Formula  Symmetry  Theory  Cell volume per atom [Å3/atom]
In5GaAs2Sb4  Pm, monoclinic  DFT (r2SCAN)  25.8